First-principles data

monoclinic Mg₃Zn₃S₂Te₃Se (Cm) / r2SCAN (remark: without LO-TO splitting) / highest-frequency Γ mode without LO–TO splitting 330 cm⁻¹